According to rev-vdW-DF2, atomic H adsorbed on Al-terminated θ-CuAl2(001) precovered with 2.7 (Cp) per nm² (1.83 nm² cell) (remark: this method missed its lab check on clean surfaces) has a ΔE_f (vs. H2(g)) of -0.03 eV.
At the HSE06 (relaxed in HSE06) level, the V_O+H complex in a-InGaO with In:Ga = 1:2 (mean over sites, Fermi level at the conduction band minimum, against ½O2 and ½H2) (remark: a learned potential made the glass; not checked against measurements; some of its traps are shallow in r2SCAN, and may ionise in a larger cell) shows a ΔE_f (charge -1) of 4.48 eV.
At the HISS level, interstitial O in non-crystalline Ga-Zn oxide of metal ratio Ga:Zn = 5:1 (at a site where it rests at charge 0 as a peroxide ion, with O bonded to Ga at 1.87 Å, and O bonded to Ga at 1.87 Å, Ga at 2.11 Å, Fermi level at the conduction band minimum, against ½O2) (remark: a learned potential made the glass; not checked against measurements, and a related check on crystals missed; a single hole may be bound too weakly; one site in one model; includes a lasting rearrangement of the glass) shows a ΔE_f (charge -1) of -0.52 eV.
According to hybrid DFT (HSE06), interstitial O in non-crystalline In-Ga oxide of metal ratio In:Ga = 1:5 (at a site where it rests at charge 0 as a peroxide ion, with O bonded to Ga at 1.95 Å, Ga at 1.98 Å, and O bonded to Ga at 1.92 Å, In at 2.58 Å, Fermi level at the conduction band minimum, against ½O2) (remark: a learned potential made the glass; not checked against measurements, and a related check on crystals missed; a single hole may be bound too weakly; one site in one model) has a ΔE_f (charge -1) of -0.16 eV.
At the hybrid DFT (HSE06) level, interstitial oxygen near the interface between amorphous HfO2 and the underlying amorphous InGaZn4O7 (4.3 Å into the amorphous HfO2 from interface 1, bonded to 2 Hf + 1 O at charge +2, bonded to 3 Hf at charge -2, Fermi level at the VBM of amorphous InGaZn4O7, against O2 molecules) (remark: one site in one model; not converged with the cell's size; not checked against measurements) shows a ΔE_f, charge state +2 of -1.76 eV, a ΔE_f, charge state +1 of -1.01 eV, a ΔE_f, charge state -1 of 2.74 eV and a ΔE_f, charge state -2 of 4.23 eV.
According to hybrid DFT (HSE06), oxygen vacancy near the interface of silicon (001) with Si4O5N2 (0.3 Å into the amorphous Si4O5N2 from interface 1, at a site bonded to 2 Si, Fermi level at the VBM of Si, against O2 molecules) (remark: one site in one model; not checked against measurements) has a ΔE_f, charge state 0 of 4.65 eV.
According to rev-vdW-DF2, P2 adsorbed on the (110) facet of Mo3Si with Si as the terminating layer (remark: this method missed its lab check; a bond is so stretched that an adsorbate may be little more than its pieces) has a formation energy w.r.t. PH3(g) + H2(g) of -2.41 eV.
According to optB88-vdW//rev-vdW-DF2, iPr-amd adsorbed on Si-terminated CoSi2(111) (iPr-amd: N,N'-diisopropylacetamidinate) (remark: the same calculation in rev-vdW-DF2 missed its lab check) has an E_form (ref. CH4(g), NH3(g), H2(g)) of 5.13 eV.
At the optB88-vdW//rev-vdW-DF2 level, SiCl2CH3 adsorbed on Si-terminated C54-TiSi2(111) (remark: the same calculation in rev-vdW-DF2 missed its lab check) shows a formation energy relative to CH4(g), SiH4(g), HCl(g) and H2(g) of -2.26 eV.
At the RPBE//rev-vdW-DF2 level, the BHF adsorbate on Mo(321) (remark: the same calculation in rev-vdW-DF2 missed its lab check) shows an E_form (ref. BH3(g), HF(g), H2(g)) of -2.57 eV.
According to r2SCAN+rVV10//rev-vdW-DF2, the CCHCHC(C)CHC adsorbate on Rh(111) (remark: the same calculation in rev-vdW-DF2 missed its lab check; the slab's lower magnetic state isn't used) has a formation energy w.r.t. CH4(g) + H2(g) of 8.13 eV.
At the optB88-vdW//rev-vdW-DF2 level, the BH2 adsorbate on Cu(111) (remark: the same calculation in rev-vdW-DF2 missed its lab check) shows a formation energy w.r.t. BH3(g) + H2(g) of -0.64 eV.
At the r2SCAN+rVV10//rev-vdW-DF2 level, adsorbed C2 on Al3Sc(111) (mixed Al/Sc termination, Al precoverage 13.8 nm⁻²) (1.16 nm² cell) (remark: the same calculation in rev-vdW-DF2 missed its lab check on clean surfaces) shows a formation energy w.r.t. CH4(g) + H2(g) of 3.98 eV.
According to HISS, near-interface oxygen vacancy in a-HfO2/a-In2O3 (0.0 Å into the amorphous HfO2 from interface 1, at a site bonded to 3 Hf + 1 In, Fermi level at the VBM of amorphous In2O3, against O2 molecules) (remark: one site in one model; a lower structure may be missing; not checked against measurements) has a ΔE_f, charge state +2 of -1.96 eV.
According to RPBE//rev-vdW-DF2, Zr(CH3)Cp adsorbed on Si-terminated ZrSi2(021) (axes c < a < b) (remark: the same calculation in rev-vdW-DF2 missed its lab check) has an energy of formation from Zr(s), CH4(g) and H2(g) of 5.27 eV.
At the hybrid DFT (HSE06) level, interstitial H in amorphous In-Ga-Zn-O with an In:Ga:Zn atomic ratio of 4:1:1 (mean over 6 sites with 2 In + 1 Zn around the hydroxyl's O, Fermi level at the conduction band minimum, against ½H2) (remark: a learned potential made the glass; not checked against measurements) shows a ΔE_f (charge +1) of -0.99 eV.